Q: What does transition-state theory on optB88-vdW//r²SCAN+rVV10 give for the reaction [C6H6N]* + Hf(MeCp)2Me(OMe) → Me* + [C6H6N]Hf(MeCp)2(OMe) (Hf(MeCp)2Me(OMe) = methoxo(methyl)bis(methylcyclopentadienyl)hafnium) at a full inhibitor layer of aniline (bound by aniline → C6H6N* + ½ H2; 5.4 per nm²), less one molecule per cell, on clean Cu(111) surface (10 Pa gas pressure, 1.48 nm² cell) (remark: not checked against measurements; a higher saddle may lie on the way; a surface atom is drawn up, over an unknown barrier; an inhibitor lifts off the surface, over an unknown barrier; from a constrained structure, not a true saddle; with estimated vibrations)?
A: The activation energy for reaction out of the adsorbed state from the Arrhenius equation at 250 °C is 1.38 eV, the log10 of the rate constant from the adsorbed state in s⁻¹ at 250 °C is -1.7, the log10 of the reverse rate constant in s⁻¹ at 250 °C is 9.8 and the log10 of the probability of reaction per gas-surface collision at 250 °C is -14.9.

Q: What does r²SCAN+rVV10 give for the reaction O-[C4H12NSi]* + MoOF4 → O-MoOF3* + [C4H12NSi]F at a full inhibitor layer of bis(dimethylamino)dimethylsilane (bound by SiMe2(NMe2)2 + H* → SiC4H12N* + C2H7N; 1.8 per nm²) on amorphous Al2O3 film surface with an areal OH density of 7.2/nm² (slab cell with a surface area of 1.11 nm²) (remark: not checked against measurements; one patch of a glass that a learned potential made; other bonds change too; the slab has a lower form)?
A: The ΔE_rxn (separated reactants → adsorbed products) is -1.05 eV and the ΔE_r for non-interacting reactants going to non-interacting products is -0.39 eV.

Q: What does r2SCAN give for a C_P-H_i pair in indium phosphide (charge 0, C3v symmetry, local vibrational mode: the 3rd highest of 4, 2-fold degenerate)?
A: The H→D isotope shift of the defect's harmonic vibrational frequency is -85.9 cm^-1, the harmonic H/D frequency ratio with the defect's H replaced by D is 1.199 and the ¹²C→¹³C isotope shift of the harmonic frequency for the defect's C atom is -15.1 cm^-1.

Task: estimate the r2SCAN result for P on Si's site next to interstitial C in 4H-SiC (space group P63mc) (4H polytype, charge -1, C1 but nearly Cs symmetry).
Answer: C-C bond distance at the defect site 1.452 angstrom, minimum P-C bond distance at the defect site 1.625 angstrom and net integrated spin magnetization 0 Bohr magnetons

Task: estimate the r²SCAN+rVV10 result for a C atom (bonded to H, C and N, and to Ta of the surface; one of 2 alike) of intact adsorbed pyridine on bare, distorted (100) surface of cubic TaN (coverage = 0.65/nm2) (remark: the thin slab distorts; the surface is metastable, as it has a lower form).
Answer: length of the C–H bond 1.09 angstrom, d(C–C) 1.37 angstrom, length of the C–N bond 1.41 angstrom, C(adsorbate)-Ta(surface) bond distance 2.77 angstrom and height relative to the topmost heavy atom of the surface before adsorption 1.8 angstrom

Task: estimate the r²SCAN+rVV10//rev-vdW-DF2 result for the reaction MoOCl4* + SiH3* → MoOCl3* + SiH3Cl* on Si-terminated tetragonal MoSi2(112) (remark: this method puts whole depositions too far uphill; the surface itself rearranges).
Answer: Δ_rE for separately adsorbed species -0.17 eV

Task: estimate the r²SCAN (VASP) result for bcc tantalum (remark: not checked against measurements).
Answer: areal ballistic conductance for transport normal to the (001) plane 1.77 ×10¹⁵ S/m², areal ballistic conductance for transport normal to the (110) plane 1.71 ×10¹⁵ S/m², areal ballistic conductance for transport normal to the (111) plane 1.71 ×10¹⁵ S/m² and direction-averaged specific Sharvin conductance 1.73 ×10¹⁵ S/m²

Task: estimate the r²SCAN+rVV10 result for an Ir self-adatom on Ir(111) with 25 at.% Ti in the outermost layer (remark: not checked against measurements; the added element's arrangement is assumed).
Answer: E_d (hopping, easiest direction) 0.383 eV

Task: estimate the r²SCAN+rVV10 result for the reaction OH* + aniline → NHPh* + H2O (surface group's replacement) on hydroxylated monoclinic HfO2(-111), with 2.3 terminal OH and 2.3 bridging OH per nm² (1.31 nm² cell) (remark: not checked against measurements; a higher saddle may lie on the way; the barrier may be largely the molecule's release from another site).
Answer: ΔE‡ (from the adsorbed state) 1.06 eV, apparent activation energy (TS relative to the separated reactants) -0.52 eV, reverse reaction barrier relative to the adsorbed product state 0.48 eV and energetic span δE, max(E_j − E_i) with state j after state i, desorption included 1.77 eV

Task: estimate the B3LYP-D4/C-PCM with no outer waters result for [Ga(C4H4O4)(H2O)5]⁺ in aqueous solution (octahedral, singlet, ligand bound by 1 carboxyl O; ligand, in any protonation state: succinate).
Answer: highest ν_harm 3795 cm^-1

Q: What does r2SCAN give for a Ga atom (bonded to 4 O; 3.78 Å from the defect) at an O vacancy (charge +2; the missing O was bonded to 1 In and 2 Ga; nearest metals Ga at 2.2 Å, In at 2.5 Å, Ga at 2.7 Å, Ga at 3.2 Å and In at 3.7 Å) in amorphous InGaZnO4 (cooled at 3 K/ps) (remark: not checked against measurements; a learned potential made the glass; includes a lasting rearrangement of the glass; without the cell's charged background, about 0.2 eV higher per unit of positive charge; with the core hole its sign may differ)?
A: The Ga 1s XPS binding energy shift (initial-state approximation) referenced to the mean of all Ga sites in the defect-free film is 0.38 eV and the initial-state Ga 1s core-level binding energy shift relative to the same atom in the defect-free structure is 0.22 eV.

Q: What does CCSD(T)//ωB97X-D3(BJ) give for the gas-phase dissociative electron attachment e⁻ + BBr3(SMe2) → BBr3⁻ + Me2S (remark: not checked against measurements)?
A: The minimum energy thermochemically required for the reaction at 0 K is -0.07 eV.

Q: What does PBEsol on HSE06 geometries give for a vacancy of Al in wurtzite AlN (space group P63mc) (charge -2, spin 1/2, about Cs symmetry, nucleus: N with 4 Al at 1.89 to 1.90 Å, 2.89 Å from the atom with the most spin, mean of 2 alike)?
A: The isotropic ¹⁴N hfcc is 2.57 MHz, the nitrogen-14 anisotropic hyperfine parameter (A∥ − a)/2 is 2.18 MHz, the quadrupolar coupling constant C_Q for nitrogen-14 is -0.05 MHz and the net spin within the atom's Voronoi cell is 0.039 electrons.

Task: estimate the PBEsol (partly with r²SCAN force constants) + T-matrix and Boltzmann transport result for K on C's site in C (space group Fd-3m) (charge +1, 2 unpaired electrons, no free-carrier scattering, 1e20 defects/cm³) (remark: the same calculation in r2SCAN missed its lab check on dopants that give free carriers; leaves out scattering by the defect's spin or reorientation; from a small supercell, whose images affect the defect strongly; rough, as it relaxed to another structure than r2SCAN's; that move may be an artifact of one k-point; rough, as its distortion may be an artifact of one k-point).
Answer: mean phonon-defect scattering rate at 4 THz (force-constant perturbation only) 1.2 ns⁻¹, mean phonon-defect scattering rate at 6 THz (force-constant perturbation only) 8.2 ns⁻¹, mean phonon-defect scattering rate at 8 THz (force-constant perturbation only) 63 ns⁻¹, mean phonon-defect scattering rate at 12 THz (force-constant perturbation only) 240 ns⁻¹, mean phonon-defect scattering rate at 16 THz (force-constant perturbation only) 170 ns⁻¹ and mean phonon-defect scattering rate at 24 THz (force-constant perturbation only) 120 ns⁻¹

Q: What does harmonic transition-state theory on RPBE//rev-vdW-DF2 give for surface decomposition of RuO3(OH)* to RuO4* + H* on the Al termination of RuAl(100) (remark: the surface itself rearranges)?
A: The log10 of the reverse rate coefficient in s⁻¹ per surface site at 300 °C, for unit coverages of the reacting species is 3.1.

Q: What does r²SCAN + Boltzmann transport with a constant mean free path give for the Ca-Au-In compound CaAuIn2 (space group Cmcm) (r2SCAN-optimized geometry with lattice parameters a < c < b) (remark: this method missed its lab check)?
A: The Hall carrier concentration n_H at 295 K (from the magnitude of the mean R_H) is 5.76 ×10²² cm⁻³ and the μ_Hall/ℓ (T = 295 K, MFP ℓ in nm) is 0.536 cm² V⁻¹ s⁻¹.

Task: estimate the r²SCAN+rVV10 result for the ligand transfer F* + AlCl(CH3)2 → Cl* + AlF(CH3)2, which hands Cl to a top Ga atom (originally bonded to 3 F and 2 O) on fluorinated β-Ga2O3 (010) surface with an F coverage of 11.6 nm⁻² (A = 1.37 nm² per surface cell) (remark: the surface is metastable, as it has a lower form).
Answer: chlorine-gallium distance in the transition-state geometry, for the bond that forms 2.23 angstrom, aluminum-fluorine distance in the transition-state geometry, for the bond that forms 1.76 angstrom, Al-Cl separation at the saddle point (bond broken in the reaction) 2.97 angstrom and lower bound on ν‡, the imaginary frequency at the saddle point 149 cm^-1

Q: What does transition-state theory on r²SCAN+rVV10 give for the reaction Et2S → C2H5S* + C2H5* (Et2S = diethyl sulfide) on clean W(110) surface (10 Pa gas pressure, 1.13 nm² cell) (remark: this method missed its lab check on sticking probabilities; with estimated vibrations)?
A: The log10 of the net rate per site in s⁻¹ at 150 °C, for this reaction in the absence of competing ones is 4.1, the log10 of the net rate per site in s⁻¹ at 250 °C, for this reaction in the absence of competing ones is 4.4, the log10 of the net rate per site in s⁻¹ at 350 °C, for this reaction in the absence of competing ones is 4.3 and the log10 of the net rate per site in s⁻¹ at 450 °C, for this reaction in the absence of competing ones is 4.3.

Q: What does B2GP-PLYP-D3(BJ)//ωB97X-D3(BJ) give for gaseous Co(OMe)2 (name: dimethoxocobalt) (remark: not checked against measurements; spin-contaminated; an electronic state is unsure)?
A: The vertical electron affinity is 0.62 eV.

Task: estimate the TASK on r²SCAN geometries result for 3C-SiC (F-43m) with B on 6.25% of the Si sites (3.0×10²¹ cm⁻³) (periodic array of neutral dopants, at the undoped r2SCAN lattice, no spin-orbit coupling) (remark: not checked against measurements).
Answer: hole Fermi energy measured down from the top of the valence band 0.269 eV and Fermi level position below the conduction band minimum 2.250 eV

Q: What does RPBE//r²SCAN+rVV10 give for the etch step (*Si)GeH2F + H(g) → *Si• + GeH3F(g) (H• breaking the last Ge-Si back bond, from the Ge side) on Si(111), with one H on each top Si atom (1.15 nm² cell) (remark: not checked against measurements)?
A: The binding energy of the reactant to the surface (negative if bound) is 0.02 eV, the ΣE(isolated products) − ΣE(isolated reactants) is -1.17 eV, the reaction energy from separated reactants to adsorbed products is -1.05 eV and the energy required to desorb the volatile reaction product is -0.12 eV.

Q: What does PBE0-D3(BJ) on r²SCAN+rVV10 geometries give for one H2 molecule in porous organosilicate glass (SiCOH) with two methyl groups to three Si (modelled as Si27C18O45H54) (remark: not checked against measurements; the glass is a bond-switching model)?
A: The incorporation energy at the lowest-energy site (relative to the isolated gas species, negative if bound, median of 5 supercells) is -0.12 eV.

Task: estimate the PBEsol result for t-Hf0.5Zr0.5O2:Sr (P42/nmc) with 3.12% Sr on the cation sublattice and 1.56% charge-compensating V_O on the O sublattice (in-plane cell vectors of the polar phase's (001) plane scaled by -2% biaxial strain, own orientation of lowest energy, one special quasi-random Zr16Hf15SrO63 cell) (remark: not checked against measurements).
Answer: average high-frequency dielectric constant ε_∞ 5.32

Q: What does DD-PBE0 give for the Cl dopant at the O site of amorphous In-Zn-O with cation ratio In:Zn = 1:2 (in place of an O atom that was bonded to Zn at 1.95 and 2.03 Å and In at 2.12 and 2.51 Å, Fermi level at the bottom of the conduction band, with 1/2 Cl2 and 1/2 O2 as references) (remark: a learned potential made the glass; not checked against measurements; one site in one model)?
A: The E^f (q = +1) is 1.02 eV.

Task: estimate the HSE06 on r²SCAN geometries result for an In atom (neighbours O at 2.06, 2.07, 2.12, 2.12 and 2.40 Å; nearest metal Ga at 3.17 Å; 3.98 Å from the defect) at an O vacancy holding one H (charge 0; as H on metal; the missing O was bonded to 3 In and 1 Ga; nearest metals Ga at 1.6 Å, In at 2.3 Å, In at 2.5 Å, In at 3.6 Å and Ga at 3.8 Å) in amorphous multicomponent oxide with In, Ga and Zn cations in a mole ratio of 3:1:1 (remark: a learned potential made the glass; it may ionize in a larger cell; this form is never the stable one in HSE06).
Answer: s-channel spin population in the atom's projector augmented-wave sphere 0.005 electrons, p-electron spin moment of the atom within its PAW sphere 0.003 electrons and d-projected spin population within the atomic PAW sphere 0.000 electrons

Task: estimate the PBEsol on r²SCAN+rVV10 geometries result for an M-phase (P21/c) HfO2 (-111) film with 6 layers of metal ions and vacuum on both sides (clean surfaces, 2 Al substituting for Hf and 1 O vacancy per 44 Å² cell, dopants in the surface cation layer) (remark: not checked against measurements).
Answer: energy of solution with corundum consumed and monoclinic HfO2 released 0.862 eV per Al and vacuum-level step change ΔΔE_vac (doped minus undoped, dopant side minus opposite side) 0.16 eV

Q: What does optB88-vdW//rev-vdW-DF2 give for the reaction Mo((CH3)3CN)(N(CH3)2)* → Mo((CH3)3CN)* + N(CH3)2* on Si-terminated Mo5Si3(110) (remark: this method puts whole depositions too far uphill; a ligand is bound by another atom than usual)?
A: The Δ_rE for separately adsorbed species is -0.08 eV.

Q: What does RPBE//rev-vdW-DF2 give for the formation of NH2* and H* from NH3* on the Mo(110) slab with Cp preadsorbed at a surface density of 1.7 nm⁻² (lateral cell area: 1.75 nm²)?
A: The barrier height from the adsorbed reactant to the transition state is 0.94 eV and the activation energy of the reverse reaction from the separately adsorbed products is 1.62 eV.

Q: What does rev-vdW-DF2 give for the reaction CH3CHCH* → CH3CCH* + H* on Ru(10-11) (remark: not checked against measurements)?
A: The Δ_rE for separately adsorbed species is -0.66 eV.

Task: estimate the r²SCAN+rVV10//rev-vdW-DF2 result for HiPr-amd adsorbed on Al/Co-terminated CoAl(110) (HiPr-amd: N,N'-diisopropylacetamidine) (remark: the same calculation in rev-vdW-DF2 missed its lab check on binding energies; the program warned about an electronic state; the slab's lower magnetic state isn't used).
Answer: harmonic-oscillator adsorption free energy at 10 Pa, 200 °C -0.33 eV, harmonic-oscillator adsorption free energy at 10 Pa, 300 °C 0.01 eV and harmonic-oscillator adsorption free energy at 10 Pa, 400 °C 0.34 eV

Task: estimate the HISS result for an O₂Si-back-bonded Si dangling bond near the SiO2/Si(001) interface of model 2 (0.9 Å into the amorphous SiO2 from interface 1, total charge 0, reaction: Si-H + H2O → Si-OH + H2) (remark: one path at one site in one model; not checked against measurements).
Answer: E_TS − E_IS 1.69 eV

Q: What does PBE0-D3(BJ)/SMD//B3LYP-D4 give for H2O2(aq) + Zn(OH)(OSn(OH)3)(H2O)2(aq) → Sn(OH)3(OOH)(aq) + Zn(OH)2(H2O)2(aq) (1 M in pure H2O, no dissociation, no explicit solvent waters) (remark: checked against only a few measurements)?
A: The Gibbs free energy of reaction at 25 °C is 22.4 kJ/mol.